First-principles data

crystal, symmetry, functional, remark, reflectance at 589 nm [%], refractive index at 589 nm, refractive index at 193 nm, extinction coefficient at 193 nm
IrCoSi, P4/nmm, r2SCAN, "doubtful: a missing or small moment may come from starting with too little spin, or none", 48.92, 3.435, 2.091, 2.186